Crystal	Space group	System	Method	Remark	Result
D022 TaAl3	I4/mmm	Bi substituting for Al (site 1 of 2), 1 in 27	r2SCAN+rVV10	-	DOS within ~0.4 eV of E_F 0.235 states/eV per atom
Pd2Au5Zn	Pbam	Li substituting for Au (site 2 of 3), 10% Li	DFT (LDA)	-	DOS within ~0.4 eV of E_F 0.270 states/eV per atom
TiTa2Ge6	C222	-	DFT (LDA)	-	DOS within ~0.4 eV of E_F 0.311 states/eV per atom
ScNbRuRh	F-43m	V(Ru)^{0} defect, 32-atom host supercell	DFT-r2SCAN	-	DOS within ~0.4 eV of E_F 0.757 states/eV per atom
Pt2Cu3	Pm	N(i)^{0} defect, 30-atom host supercell	DFT-r2SCAN	-	DOS within ~0.4 eV of E_F 0.519 states/eV per atom
Co4Ni2Cu	P3m1	-	DFT-PBEsol	-	DOS within ~0.4 eV of E_F 1.002 states/eV per atom; spin polarisation near the Fermi level -55.73 %; largest local spin magnetic moment μ_spin 1.702 μ_B
BaSrRhGe	R3m	V(Ba)^{0} defect, 28-atom host supercell	HISS	-	DOS within ~0.4 eV of E_F 0.757 states/eV per atom
platinum digermanide (PtGe2)	Pnnm	(110) surface plane, film 8.5 angstroms in thickness	DFT-PBEsol	-	DOS within ~0.4 eV of E_F 0.374 states/eV per atom
Ti2NbSi6	C222	H(i)^{0} defect, 36-atom host supercell	DFT-HSE06	-	DOS within ~0.4 eV of E_F 0.226 states/eV per atom
ordered TiPtS0.5Se3.5	P3m1	S(Se)^{0} defect (site 4 of 7), 36-atom host supercell	mBEEF	-	DOS within ~0.4 eV of E_F 0.291 states/eV per atom
Ti5S4	I4/m	Cl(S) defect, substituted fraction x = 1/12	DFT-HSE06	-	DOS within ~0.4 eV of E_F 0.499 states/eV per atom
La2RhAs2	P6_3/mmc	-	DFT-PBEsol	-	DOS within ~0.4 eV of E_F 0.649 states/eV per atom
B1 cadmium monoxide	-	Na(Cd) defect, x_Na = 3.7%	DFT-PBEsol	-	DOS within ~0.4 eV of E_F 0.387 states/eV per atom
CrHfCN	P4/mmm	-	N12	-	DOS within ~0.4 eV of E_F 0.349 states/eV per atom; largest local spin magnetic moment μ_spin 2.311 μ_B
Hf3FeCo2	P-3m1	Fe(Hf)^{0} defect (next to 7 Co and 1 Fe), 36-atom host supercell	DFT-r2SCAN	-	DOS within ~0.4 eV of E_F 0.438 states/eV per atom; spin polarisation near the Fermi level 43.83 %; net spin magnetic moment per cell 16.65 μ_B; largest local spin magnetic moment μ_spin 3.301 μ_B
Ta2CoAl3	R-3m	-	AM05	-	DOS within ~0.4 eV of E_F 0.754 states/eV per atom
YPdAl5	P4/mmm	Ag(Pd) defect, substituted fraction x = 1/4	DFT-PBEsol	-	DOS within ~0.4 eV of E_F 0.329 states/eV per atom
SrCu3Si2	P63/mmc	-	vdW-DF-cx	-	DOS within ~0.4 eV of E_F 0.359 states/eV per atom
VNi2Zn	P4/mmm	-	DFT-PBEsol	-	DOS within ~0.4 eV of E_F 0.706 states/eV per atom
Ta3V3CrGa	R3	-	DFT-r2SCAN	-	DOS within ~0.4 eV of E_F 0.971 states/eV per atom; arithmetic mean of the Voigt and Reuss shear moduli 79.40 GPa; Young's modulus (Voigt–Reuss–Hill average) 210.1 GPa; mixing energy relative to V6CrGa and Ta6CrGa in the Pm-3 structure 50.43 meV/atom; ν_VRH 0.323; polycrystalline P-wave velocity 5.181 km s⁻¹
Zr4AlN2	Cmcm	Cl(N) defect, substituted fraction x = 1/8	DFT-r2SCAN	-	DOS within ~0.4 eV of E_F 0.431 states/eV per atom
HfMoGa6	P4/mmm	Ta substituting for Hf, 1 in 4	r2SCAN+D3(BJ)	-	DOS within ~0.4 eV of E_F 0.364 states/eV per atom
Sc3RuAl2	P4/mmm	Fe substituting for Ru, 1 in 4	DFT-r2SCAN	-	DOS within ~0.4 eV of E_F 0.361 states/eV per atom
CrCoB	Fmmm	neutral B vacancy, 36-atom cell	DFT-PBEsol	-	DOS within ~0.4 eV of E_F 0.981 states/eV per atom; spin polarisation near the Fermi level -3.09 %; net spin magnetic moment per cell 8.5 μ_B; largest local spin magnetic moment μ_spin 0.681 μ_B
ordered Hf2Ga0.5Al0.5N	P-6m2	Ga(Al)^{0} defect, 32-atom host supercell	vdW-DF2	-	DOS within ~0.4 eV of E_F 0.327 states/eV per atom
YNi2Zn	Pmma	Pd(Ni) defect (11-fold site), x_Pd = 25%	DFT-PBEsol	-	DOS within ~0.4 eV of E_F 0.690 states/eV per atom
Zr3NbC2N2	R-3m	Zr(Nb)^{0} defect, 32-atom host supercell	DFT-HSE06	-	DOS within ~0.4 eV of E_F 0.262 states/eV per atom
Ti2Ag	I4/mmm	Y(Ag) defect, substituted fraction x = 1/9	DFT-r2SCAN	-	DOS within ~0.4 eV of E_F 0.863 states/eV per atom
Si7C4Ge3	P1	B substituting for C (site 1 of 4), 1 in 8	DFT-HSE06	-	DOS within ~0.4 eV of E_F 0.071 states/eV per atom
Ag6InSn	P-6m2	Sb(Sn) defect, substituted fraction x = 1/6	optPBE-vdW	-	DOS within ~0.4 eV of E_F 0.309 states/eV per atom
BaLaPd2Sb2	P-3m1	neutral Pd vacancy, 24-atom cell	DFT-PBEsol	doubtful	DOS within ~0.4 eV of E_F 0.480 states/eV per atom
Ta2WMn	Pmma	-	AM05	-	DOS within ~0.4 eV of E_F 0.557 states/eV per atom